Computed values

4H-SiC in P6₃mc, Cl dopant on a C site adjacent to a vanadium dopant on a Si site, 4H polytype, charge 0, spin 1, on the quasi-cubic site of C and the quasi-cubic site of Si, about Cs symmetry, nucleus: C with 3 Si at 1.84 Å and 1 V at 1.98 Å, 1.98 Å from the atom with the most spin, mean of 3 alike by r2SCAN on HSE06 geometries -> spin-up minus spin-down electron count in the atom's Voronoi cell 0.003 electrons
hexagonal La₂O₃, nearest-neighbor F(O)–N(O) pair, charge -1, spin 1/2, on the O site with 6 La at a mean 2.73 Å and the O site with 4 La at a mean 2.39 Å, about Cs symmetry, nucleus: La with 7 O at 2.36 to 2.90 Å, with the most spin, mean of 2 alike by DFT-HSE06 (remark: this charge is never the stable one; the defect's images may have set the spin's place) -> spin-up minus spin-down electron count in the atom's Voronoi cell 0.103 electrons, s-orbital spin population in the atom's PAW sphere 0.001 electrons, site-projected net spin of p character (PAW sphere) 0.004 electrons, atomic d spin population ρd (PAW sphere) 0.045 electrons, f-projected spin magnetization within the atom's PAW sphere 0.011 electrons
monoclinic HfO2 in P21/c, C on O's site next to Zr on Hf's site, charge -1, spin 1/2, on the O site with 4 Hf at a mean 2.20 Å, about C1 symmetry, nucleus: Hf with 6 O at 2.08 to 2.24 Å and 1 C at 2.21 Å, 2.21 Å from the atom with the most spin by DD-PBE0 on HSE06 geometries (remark: this charge is never the stable one) -> spin-up minus spin-down electron count in the atom's Voronoi cell -0.002 electrons
diamond-cubic Ge in Fd-3m, nearest-neighbor Bi(Ge)–P(Ge) pair, at the measured lattice, charge +1, spin 1/2, about Cs symmetry, nucleus: P with 3 Ge at 2.37 to 2.38 Å and 1 Bi at 2.76 Å, part of the defect and with the most spin by DFT-HSE06 (remark: this charge is never the stable one) -> spin-up minus spin-down electron count in the atom's Voronoi cell 0.240 electrons, s-orbital spin population in the atom's PAW sphere 0.025 electrons, site-projected net spin of p character (PAW sphere) 0.125 electrons, atomic d spin population ρd (PAW sphere) 0.002 electrons
cubic Y₂O₃ in Ia-3, nearest-neighbor Hf(Y)–Oᵢ pair, charge 0, spin 1/2, on the Y site with 6 O at a mean 2.28 Å, about C1 symmetry, nucleus: Hf with 7 O at 2.11 to 2.23 Å, part of the defect, 2.11 Å from the atom with the most spin by DD-PBE0 on HSE06 geometries (remark: this charge is never the stable one) -> spin-up minus spin-down electron count in the atom's Voronoi cell -0.015 electrons
α-Al2O3 in R-3c, Sc on Al's site, charge +1, spin 1/2, about C1 symmetry, nucleus: Al with 6 O at 1.84 to 1.97 Å, 1.92 Å from the atom with the most spin by PBEsol on HSE06 geometries -> spin-up minus spin-down electron count in the atom's Voronoi cell -0.002 electrons
rutile SnO2 in P42/mnm, Sc on Sn's site, charge +1, spin 1, about C2v symmetry, nucleus: Sc with 6 O at 2.01 to 2.27 Å, part of the defect, 2.27 Å from the atom with the most spin by PBEsol on HSE06 geometries (remark: not a gapped ground state in this method) -> spin-up minus spin-down electron count in the atom's Voronoi cell -0.017 electrons
hexagonal GaN, nearest-neighbor Mn(Ga)–Liᵢ pair, charge 0, spin 5/2, about Cs symmetry, nucleus: Ga with 4 N at 1.91 to 1.97 Å, 3.04 Å from the atom with the most spin by DFT-HSE06 -> spin-up minus spin-down electron count in the atom's Voronoi cell 0.008 electrons, s-orbital spin population in the atom's PAW sphere 0.002 electrons, site-projected net spin of p character (PAW sphere) 0.002 electrons, atomic d spin population ρd (PAW sphere) 0.003 electrons
diamond cubic Si, nearest-neighbor Au(Si)–Liᵢ pair, charge -1, spin 1/2, about C1 symmetry, nucleus: Si with 4 Si at 2.36 to 2.37 Å, 5.85 Å from the atom with the most spin by DFT-HSE06 -> spin-up minus spin-down electron count in the atom's Voronoi cell 0.036 electrons, s-orbital spin population in the atom's PAW sphere 0.003 electrons, site-projected net spin of p character (PAW sphere) 0.010 electrons, atomic d spin population ρd (PAW sphere) 0.002 electrons
ordered Hf₀.₅Zr₀.₅O₂ in Pc, nearest-neighbor Ga(Hf)–Va(O) pair, polar orthorhombic phase, Hf and Zr in alternate (001) planes, charge -2, spin 1/2, on the O site with 2 Hf and 1 Zr at a mean 2.11 Å, about C1 symmetry, nucleus: Zr with 7 O at 2.04 to 2.25 Å, 3.52 Å from the atom with the most spin by DFT-HSE06 -> spin-up minus spin-down electron count in the atom's Voronoi cell 0.011 electrons, s-orbital spin population in the atom's PAW sphere 0.002 electrons, atomic d spin population ρd (PAW sphere) 0.009 electrons
zinc-blende GaAs in F-43m, nearest-neighbor As(Ga)–Hᵢ pair, charge 0, spin 1/2, about C3v symmetry, nucleus: Ga with 4 As at 2.44 to 2.45 Å, 2.45 Å from the atom with the most spin, mean of 6 alike by PBEsol on HSE06 geometries (remark: this charge is never the stable one) -> spin-up minus spin-down electron count in the atom's Voronoi cell 0.007 electrons
HfSiO₄ in I4₁/amd, Fe(Hf) center, charge -2, spin 2, about D2d symmetry, nucleus: Si with 4 O at 1.60 to 1.64 Å, 3.6 Å from the atom with the most spin, mean of 4 alike by DFT-HSE06 -> spin-up minus spin-down electron count in the atom's Voronoi cell 0.003 electrons, s-orbital spin population in the atom's PAW sphere 0.001 electrons, site-projected net spin of p character (PAW sphere) 0.001 electrons, atomic d spin population ρd (PAW sphere) 0.001 electrons
zinc-blende Si₀.₅Ge₀.₅, Mnᵢ center, an ordered alloy, charge 0, spin 3/2, about C3v symmetry, nucleus: Mn with 4 Si at 2.43 to 2.53 Å and 6 Ge at 2.77 to 2.86 Å, part of the defect and with the most spin by DFT-HSE06 (remark: the ground state is unsure) -> spin-up minus spin-down electron count in the atom's Voronoi cell 3.605 electrons, s-orbital spin population in the atom's PAW sphere 0.022 electrons, site-projected net spin of p character (PAW sphere) 0.019 electrons, atomic d spin population ρd (PAW sphere) 3.483 electrons
zinc-blende GaP in F-43m, Cr on Ga's site, charge 0, spin 3/2, about C3v symmetry, nucleus: Ga with 4 P at 2.35 to 2.36 Å, 3.96 Å from the atom with the most spin, mean of 3 alike by r2SCAN on HSE06 geometries -> spin-up minus spin-down electron count in the atom's Voronoi cell 0.024 electrons
zinc-blende InP in F-43m, nearest-neighbor Si(In)–Va(In) pair, charge -1, spin 1/2, about C1 symmetry, nucleus: P with 4 In at 2.56 to 2.57 Å, 4.09 Å from the atom with the most spin by r2SCAN on HSE06 geometries -> spin-up minus spin-down electron count in the atom's Voronoi cell 0.044 electrons
BN in F-43m, nearest-neighbor Si(B)–Hᵢ pair, charge +1, spin 1/2, about C3v symmetry, nucleus: Si with 1 H at 1.63 Å and 4 N at 1.70 Å, part of the defect, 1.63 Å from the atom with the most spin by r2SCAN on HSE06 geometries (remark: this charge is never the stable one) -> spin-up minus spin-down electron count in the atom's Voronoi cell 0.031 electrons
C in Fd-3m, nearest-neighbor Al(C)–Va(C) pair, charge -2, spin 1/2, about C2h symmetry, nucleus: C with 4 C at 1.52 to 1.56 Å, 1.52 Å from the atom with the most spin, mean of 4 alike by r2SCAN on HSE06 geometries -> spin-up minus spin-down electron count in the atom's Voronoi cell 0.006 electrons
sinoite (Si₂N₂O), Ni(Si) center, charge -2, spin 1, about C1 symmetry, nucleus: Si with 1 O at 1.57 Å and 3 N at 1.74 to 1.75 Å, 3.06 Å from the atom with the most spin by r2SCAN on HSE06 geometries -> spin-up minus spin-down electron count in the atom's Voronoi cell 0.006 electrons
β-Si₃N₄, nearest-neighbor C(Si)–Ti(Si) pair, charge -1, spin 1/2, about Cs symmetry, nucleus: Si with 4 N at 1.68 to 1.76 Å, 3.01 Å from the atom with the most spin, mean of 2 alike by PBEsol on HSE06 geometries -> spin-up minus spin-down electron count in the atom's Voronoi cell 0.018 electrons
m-ZrO₂, nearest-neighbor Cl(O)–Y(Zr) pair, charge -1, spin 1/2, on the O site with 3 Zr at a mean 2.09 Å, about C1 symmetry, nucleus: Zr with 7 O at 2.00 to 2.34 Å, 3.29 Å from the atom with the most spin by PBEsol on HSE06 geometries -> spin-up minus spin-down electron count in the atom's Voronoi cell 0.022 electrons
wurtzite AlN in P63mc, Hg on Al's site, charge 0, spin 1/2, about C3v symmetry, nucleus: Hg with 4 N at 2.16 to 2.27 Å, part of the defect, 2.27 Å from the atom with the most spin by DD-PBE0 on HSE06 geometries -> spin-up minus spin-down electron count in the atom's Voronoi cell 0.098 electrons
bixbyite In₂O₃, nearest-neighbor Ti(In)–Oᵢ pair, charge +2, spin 1/2, on the In site with 6 O at a mean 2.19 Å, about C1 symmetry, nucleus: Ti with 7 O at 1.91 to 2.13 Å, part of the defect, 2.13 Å from the atom with the most spin by r2SCAN on HSE06 geometries -> spin-up minus spin-down electron count in the atom's Voronoi cell -0.020 electrons